First-principles data

Calculations on the CsCl-type RuAl(110) / 4 atomic planes of bcc W(110) / CsCl-type RuAl(110) junction (lowest layer listed first, matched at 2:4:2 surface cells, strain within 3.9%, close-packed rows parallel) with PBEsol + Landauer transport (remark: the same calculation in r2SCAN missed its lab check on sharp joins of pure metals; an idealized interface) yield an area-normalized resistance of 5.57 fΩ m², an average electron reflection coefficient of 88.1 % and a Landauer conductance per unit cross-sectional area of 0.1581 ×10¹⁵ S/m².

With LAK on r2SCAN geometries, we obtain for an In atom (bonded to 6 O at 2.11 to 2.35 Å) in amorphous phase of In-Ga-Zn-O with 1:2:1 cation stoichiometry (quenched structure 1, no defects) (remark: such values missed their lab check, which had only other elements; a learned potential made the glass) a C_Q (e²qQ/h) of ¹¹⁵In of 204 MHz.

Calculations on the reaction CHCHCHCHCHCHCHC* → CHCHCHCH* + CHCHCHC* on Al-terminated θ-CuAl2(001) with optB88-vdW//rev-vdW-DF2 (remark: the same calculation in rev-vdW-DF2 missed its lab check) yield an Ea from the adsorbed reactant of 1.43 eV.

Calculations on the point defect Tiᵢ in Ti₅Si₃ (pentatitanium trisilicide) (P6₃/mcm) (in an interstitial hole (non-split), lowest formation energy among the sites found) with r2SCAN + dilute-defect thermodynamics with r2SCAN vibrations (remark: not checked against measurements; uses lower magnetic states in which it wasn't relaxed) yield a base-10 logarithm of the equilibrium number of defects per lattice site at 400 °C in the stoichiometric compound of -21.4, a log10 of the equilibrium defect concentration per lattice site at 400 °C with 0.2 at.% excess Si of -27.0 and a log10 of the equilibrium defect concentration per lattice site at 400 °C with 0.2 at.% excess Ti of -18.0.

Calculations on the N dopant at the O site of amorphous In-Zn-O with cation ratio In:Zn = 2:1 (on a threefold O site with In neighbors at 2.04, 2.05 and 2.11 Å in the pristine host, Fermi energy at the conduction band edge, with respect to ½N₂ and ½O₂) with DD-PBE0 (remark: a learned potential made the glass; not checked against measurements, and a related check on crystals missed; one site in one model) yield a defect formation energy E^f[X^q] for q = -1 of 4.02 eV.

Calculations on TiSb2 (I4/mcm) (r2SCAN structure) with r2SCAN + Boltzmann transport with a constant mean free path (remark: this method missed its lab check) yield an apparent carrier density 1/(e·abs(⟨RH⟩)) at 295 K of 0.152 ×10²² cm⁻³ and a μH/λ at 295 K (mean free path λ in nm) of 5.63 cm²/(V s).

With r2SCAN with HSE06 band edges, we obtain for Cr on Mg's site in MgAl2O4 spinel (Fd-3m) (remark: this method missed its lab check) a lowest stable net charge of -1 e.

With r2SCAN with semicore states, we obtain for an O atom (bonded to 1 In and 2 Ga at 1.84 to 2.21 Å) in amorphous phase of In-Ga-Zn-O with 4:2:3 cation stoichiometry (quenched structure 1, no defects) (remark: such values missed their lab check; a learned potential made the glass) an oxygen-17 quadrupolar coupling C_Q of -4.79 MHz.

Calculations on the gas-phase reaction Si₂Br₆⁻ → SiBr₃SiBr₂⁻ + Br (parent molecule: hexabromodisilane) with ωB97M-V//ωB97X-D3(BJ) (remark: not checked against measurements) yield a fragmentation energy at 0 K of 1.85 eV.

With r2SCAN on r2SCAN+rVV10 geometries, we obtain for a C atom (in C6H16HfN2; bonded to 3 H and N; one of 2 alike) of the adsorbed product of the step O-H* + O-Hf(NEtMe)3* → (O)2Hf(NEtMe)2* + HNEtMe (earlier: Hf(NEtMe)4 binds at O-H and loses NEtMe as HNEtMe) on hydroxylated α-Al2O3(0001), with 15.3 bridging OH per nm² (coverage 0.73 per nm²) (remark: the product may have lower forms) a ground-state Bader charge of C of 0.40 e, an atoms-in-molecules (AIM) charge on C with the core vacancy present and its charge counted of -0.75 e and a Bader electrons gained by the adsorbate upon core-hole creation (overestimates the charge transfer) of 0.13.

Calculations on a single Mo adatom on α-cristobalite SiO2(101) with 4.9 Cl per nm² (adsorption only, no surface reaction) with HSE06+D3(BJ)//r2SCAN+rVV10 (remark: the same calculation in r2SCAN+rVV10 missed its lab check; rests on an intact structure that is metastable against reacting with the surface) yield a binding energy relative to the free atom (positive = bound) of 0.40 eV.

Calculations on the dissociation of an isolated AlCl₃(NH₃) molecule into AlCl₂(NH₃) and Cl⁻ upon capture of a free electron with r2SCAN-D4//ωB97X-D3(BJ) (remark: not checked against measurements) yield an Eth (thermochemical, 0 K) of 1.68 eV.

Calculations on wurtzite AlN with 8.33% Mg and 8.33% Si on the cation sublattice ((0001) film, -2% biaxial strain, one Al₄₀Mg₄Si₄N₄₈ SQS) with r2SCAN+rVV10 yield a mean Bader charge on Al atoms of 2.50 e, a mean Bader charge on Mg atoms of 1.69 e, a mean Bader charge on Si atoms of 3.16 e and a mean Bader charge on N atoms of -2.49 e.

With GGA-PBEsol, we obtain for vacancy-compensated Be-doped ZrO₂ (monoclinic, P21/c) with 3.12% Be on cation sites and 1.56% vacancies on O sites (fully relaxed, single Zr₃₁BeO₆₃ SQS) (remark: not checked against measurements) an average high-frequency dielectric constant ε∞ of 5.21.

With HSE06+rVV10 on r2SCAN+rVV10 geometries, we obtain for one Mg atom on free-standing monolayer h-BN with a four-atom hole (one B and its three neighbours) (where it lands, in a periodic sheet of 68 atoms) an absolute HOMO level on the vacuum scale, atom side of -4.64 eV and a LUMO energy relative to the vacuum level on the atom's side of -2.34 eV.

Calculations on a free-standing (111) film of 5 cation layers cut from polar orthorhombic (Pca21) HfO2 (polar axis c, with 3 HCl taken up on each face per 45 Å² cell) with r2SCAN+rVV10 (remark: not checked against measurements; includes the effect of the field from its faces' net charge) yield an excess stress per surface in the direction of the 7.11 Å cell edge (positive values tensile) of -3.72 N/m, a surface excess stress per side of the slab, at right angles to the 7.11 Å cell axis (negative if compressive) of -2.13 N/m and a per-face excess shear stress magnitude along the 7.11 Å cell vector of 0.57 N/m.

Calculations on the gas-phase reaction SiH3(CF3) → SiH2 + CHF3 with transition-state theory on ωB97M-V//PBE0-D3(BJ) (remark: not checked against measurements) yield a common logarithm of the unimolecular rate coefficient in the high-pressure limit (s⁻¹), 200 °C of -20.1, a common logarithm of the unimolecular rate coefficient in the high-pressure limit (s⁻¹), 300 °C of -14.2 and a common logarithm of the unimolecular rate coefficient in the high-pressure limit (s⁻¹), 400 °C of -10.0.

With rev-vdW-DF2//r2SCAN+rVV10, we obtain for the reaction O-[C3H9Si]* + Ru(EtCp)2 → O-Ru(EtCp)* + [C3H9Si]EtCp (Ru(EtCp)2 = bis(ethylcyclopentadienyl)ruthenium) at a full inhibitor layer of (dimethylamino)trimethylsilane (bound by SiMe3(NMe2) + H* → SiC3H9* + C2H7N; 3.4 per nm²) on amorphous InGaZnO₄ with 6.9 OH/nm² (1.16 nm² supercell) (remark: not checked against measurements; crowded by its periodic images; from a constrained structure, not a true saddle; one patch of a glass that a learned potential made; the slab has a lower form) a barrier height measured from the adsorbed state of 6.17 eV.

Calculations on the fragmentation of adsorbed CH₃CH into CH₃ and CH adspecies on Si-terminated t-WSi₂(112) with rev-vdW-DF2 yield a breaking C–C bond length in the transition state of 2.04 Å, an abs(ν_imag) at the TS, rigid slab of 541 cm-1, a q_ads(TS), net Bader charge of -1.42 e and a zero-point energy correction to the forward activation energy of -0.08 eV.

Calculations on the point defect Fe_In in ZB indium monophosphide (charge state -1, 4 unpaired electrons, free-carrier scattering neglected, defect concentration 1 × 10²⁰ cm⁻³) with r2SCAN + T-matrix and Boltzmann transport (remark: this method missed its lab check on dopants that give free carriers; the defect's scattering is probably a little low; leaves out scattering by the defect's spin or reorientation) yield a kL (T = 300 K, boundary scattering length 20 nm) of 4.07 W/(m K), a kL (T = 300 K, boundary scattering length 100 nm) of 9.61 W/(m K) and a kL (T = 300 K, boundary scattering length 1000 nm) of 21.1 W/(m K).

With r2SCAN ΔSCF on r2SCAN+rVV10 geometries, we obtain for a surface Mo atom (bonded to 10 Mo, and to O of the adsorbate; 0.4 Å above the adsorbate-free surface's top heavy atom) beside intact adsorbed MoO2Cl2 on clean Mo(110) (coverage = 0.89/nm2) (remark: its lab check passed, but had no case like this; partly dissociated, with a bond stretched by over 18%; at best metastable, as a reacted form is lower) a Mo 3d5/2 core-level binding energy relative to EF (calibrated against one experimental peak) of 228.30 eV, a Mo 3d5/2 core-level shift with respect to the substrate line of 0.41 eV, a Mo 3d5/2 BE shift from the substrate line (initial-state part only) of 0.55 eV and a Mo 3d5/2 final-state shift vs. the substrate line of -0.14 eV.

Calculations on Ca-doped polar orthorhombic HfO₂ (Pca2₁) with Ca on 3.12% of cation sites and charge-compensating vacancies on 1.56% of O sites (fully relaxed, single Hf₃₁CaO₆₃ SQS) with HSE06 hybrid DFT (remark: not checked against measurements) yield a calculated band gap Eg (counting any defect levels) of 5.27 eV.

Calculations on the screw-oriented perfect dislocation in AlSb (aluminium antimonide) (F4̄3m) (Burgers vector 1/2⟨110⟩, line along ⟨110⟩, core structure: shuffle set, in the middle of a six-membered ring, dipole array with cores 21 Å apart) with dielectric-dependent r2SCAN hybrid on r2SCAN geometries (remark: not checked against measurements) yield a dislocation energy per unit length, including core and elastic contributions of 0.709 eV/Å.

Calculations on CrB-type nickel monoboride with TASK (remark: not checked against measurements) yield a combined area of the spin-up and spin-down Fermi surfaces of 28.8 Å⁻², a Fermi velocity averaged over the Fermi surface of 6.07 ×10⁵ m/s and a N(EF) of 0.251 states/(eV atom).